Simulation summary

With LAK on r²SCAN geometries, we obtain for an O atom (bonded to 2 Ga and 1 Zn at 1.80 to 1.97 Å) in amorphous ternary oxide containing gallium and zinc in a mole ratio of 5 to 1 (sample 7, generated by quenching, no defect introduced) (remark: such values missed their lab check; a learned potential made the glass) an oxygen-17 quadrupolar coupling C_Q of 4.49 MHz.
With DFT-r2SCAN, we obtain for C on O's site in α-Al2O3 [R-3c] (net spin 0 μB at charge +2 and 1 μB at charge +1) (remark: it has rearranged away from the named sites; one charge is never the lowest (negative U); this method missed its lab check) a (2+/+) charge transition level above the VBM of 1.86 eV and a (2+/+) charge transition level below the CBM of 5.29 eV.
With PBEsol on HSE06 geometries, we obtain for nitrogen incorporated on the oxygen sublattice next to fluorine incorporated on the oxygen sublattice in ordered Hf0.5Zr0.5O2 [Pc] (polar orthorhombic phase, Hf and Zr in alternate (001) planes, charge -1, spin 1/2, on the O site with 1 Hf and 2 Zr at a mean 2.11 Å and the O site with 2 Hf and 2 Zr at a mean 2.19 Å, about C1 symmetry, nucleus: N with 2 Zr at 2.09 to 2.21 Å and 2 Hf at 2.11 to 2.17 Å, part of the defect, 4.65 Å from the atom with the most spin) an isotropic part of the nitrogen-14 hyperfine tensor of -0.04 MHz, an axial part b of the ¹⁴N hyperfine interaction (A∥ = a_iso + 2b) of 0.03 MHz, a ¹⁴N quadrupole coupling constant e²qQ/h of 0.64 MHz and a local spin population from Voronoi analysis of 0.000 electrons.
Calculations on a Ga atom (neighbours O at 1.85, 1.85 and 1.88 Å; nearest metal Zn at 2.69 Å; 1.83 Å from the defect) with the most spin in its sphere at an O vacancy holding one H (charge 0; as H on metal; the missing O was bonded to 1 Ga and 3 Zn; nearest metals Zn at 1.6 Å, Ga at 1.8 Å, Zn at 2.2 Å, Zn at 2.7 Å and Zn at 3.5 Å) in amorphous phase of In-Ga-Zn-O with 1:3:6 cation stoichiometry with DFT-r2SCAN (remark: a learned potential made the glass; this form is never the stable one in HSE06) yield a s-orbital spin population in the atom's PAW sphere of 0.076 electrons, a p-electron spin moment of the atom within its PAW sphere of 0.094 electrons and an on-site d spin population (PAW sphere) of 0.013 electrons.
Calculations on a vacant silicon site next to sulfur incorporated on the oxygen sublattice in alpha-quartz SiO2 [P3_221] (charge 0, C1 symmetry, atom: the defect's S, with 2 O and 1 Si as neighbours) with DFT-r2SCAN (remark: the defect's name may not fit its relaxed structure) yield an ωE (stiffest axis, all other atoms clamped) of 530 cm⁻¹, a single-atom vibrational frequency along the axis of intermediate stiffness with all other atoms frozen of 514 cm⁻¹ and an Einstein-oscillator wavenumber ν̃_E for one atom vibrating along its axis of smallest force constant in an otherwise rigid lattice of 369 cm⁻¹.
With r²SCAN on r²SCAN+rVV10 geometries, we obtain for a C atom (in CH3O; bonded to 3 H and O) of reacted SiMe3(OMe) (split into C3H9Si (on Si and Ti) and CH3O (on Ti)) on bare C54-TiSi2(001) (coverage 0.64 per nm²) (remark: the thin slab distorts; the surface is metastable, as it has a lower form; other products may be lower) a ground-state Bader charge of C of 0.54 e, a final-state partial charge on C from Bader analysis, including the charge of the core hole of -0.54 e and a ΔN_Bader of the adsorbate (core-hole state minus ground state, overestimates charge transfer) of 0.46.
With r²SCAN+rVV10, we obtain for a surface Zr atom (bonded to 6 O; 1.8 Å below the adsorbate-free surface's top heavy atom) beside intact adsorbed Ta(NMe2)5 on hydroxylated m-ZrO2(-111) at a bridging OH coverage of 4.5 nm⁻² (adsorbate coverage of 0.75 per nm²) (remark: at best metastable, as a reacted form is lower; a bond of the surface opens) a Zr-O bond length (min) of 2.08 Å and a largest bond length d(Zr–O) of 2.17 Å.
Calculations on an O atom (bonded to 3 Ga and 1 Zn; to 2 Ga and 1 Zn without the defect; 3.70 Å from the defect) at an O vacancy (charge +2; the missing O was bonded to 2 In, 1 Ga and 1 Zn; nearest metals In at 2.0 Å, Zn at 2.0 Å, In at 2.4 Å, Ga at 2.6 Å and Ga at 3.6 Å) in amorphous phase of In-Ga-Zn-O with 2:3:1 cation stoichiometry with DFT-r2SCAN (remark: such values missed their lab check; a learned potential made the glass) yield an oxygen-17 quadrupolar coupling C_Q of -4.06 MHz and a quadrupolar asymmetry of 0.46.
Calculations on isolated In atom on free-standing monolayer 1H-MoS2 stretched biaxially by 4%, with two closest-spaced S vacancies on opposite faces (relaxed adsorption geometry) with r²SCAN+rVV10 (remark: this method missed its lab check) yield an atom–sheet distance, measured from the sheet's mid-plane of 2.88 Å.
With PBEsol ΔSCF on r²SCAN geometries, we obtain for niobium incorporated on the gallium sublattice in zinc-blende GaP (charge +2, atom: Ga with 4 P at 2.35 to 2.43 Å, 3.9 Å from the defect) (remark: such values missed their lab check, which had only other elements; one k-point can split like atoms by about 0.3 eV; less sure, as charge may have moved towards the hole) a Ga 2p core-electron binding energy shift (ΔCEBE) relative to the pristine lattice of 0.56 eV.
Calculations on the reaction Hf-O + HBr → Hf-Br + H-O of one molecule with one Hf-O bond in amorphous Hf2Si2O5N2 (at one 2.02 Å bond picked for a low transition state, with the attacked Hf bonded to 3 O and 2 N, and the leaving O to 1 Si and 1 Hf at an angle of 104° to the bond) with transition-state theory on r²SCAN+rVV10 (remark: not checked against measurements; a learned potential made the glass; may be several orders of magnitude too high; the search is unsure in glasses with a metal; the attacked bond doesn't fully break; no tunnelling or back reaction) yield a log10 of the rate constant in s⁻¹ from the pre-reaction complex at 25 °C of 11.0 and a log10 of the rate in s⁻¹, normalized per bond, at the equilibrium gas loading for 1 bar and 25 °C of -4.4.
Calculations on a Si atom (bonded to 3 O at 1.59 to 1.83 Å and 1 N at 1.67 Å; 2.5 Å from the defect's centre; 1.2 Å into the amorphous SiO2 from the interface) at an O vacancy (charge +2; 0.2 Å into the amorphous SiO2 from the interface) in a stack of SiO2/Si3N4 stack with DFT-HSE06 (remark: one small model of the interface; the defect has rebonded away from its first site) yield an IAO partial charge on Si in the ground state of 1.75 e.
Calculations on BP (F-43m) with C on 3.12% of the P sites (1.3×10²¹ cm⁻³) (periodic array of neutral dopants, at the undoped r2SCAN lattice, no spin-orbit coupling) with HSE06 on r²SCAN geometries (remark: not checked against measurements) yield a valence-band shift ΔEv relative to the undoped crystal, aligned at the host cores of 0.153 eV, a retained spectral weight at the valence band maximum (VBM) of 98 %, a C character at the top of the valence band of 2.2 %, a conduction-band shift ΔEc relative to the undoped crystal, aligned at the host cores of 0.107 eV, a spectral weight retained by the conduction band edge of 99 % and a C character at the bottom of the conduction band of 0.3 %.
With DFT-PBEsol, we obtain for the band of the bend of NH bonded to two Si (2 modes per cell) at the reacting site before the step N-H* + Si(nPr)Cl3 → N-Si(nPr)Cl2* + HCl on β-Si3N4(0001) with surface densities of 6.0 nm⁻² for NH2 and 6.0 nm⁻² for NH (slab model with a cell area of 1.5 nm²) (remark: not checked against measurements; rough, from few k-points) a total in-plane IR intensity per cell (both components added) of 440 km/mol.
With RPBE on r²SCAN geometries, we obtain for Sc on Ti's site in TiSi [Pnma] (rich limits set by the pure elements or spontaneous vacancies, ignoring other compounds) (remark: not checked against measurements) a heat of solution of bulk scandium at the Ti-rich limit of 0.19 eV and a heat of solution of bulk scandium at the Si-rich limit of -1.29 eV.
With CCSD(T) with measured sublimation enthalpies, we obtain for the reaction Ni(CH2CHCH2)Cp(g) + 3 CH3CH2OH(g) → Ni(s) + 8/3 CH3CHCH2(g) + 3 CH3CHO(g) a reaction enthalpy ΔH at T = 298 K of 0.65 eV.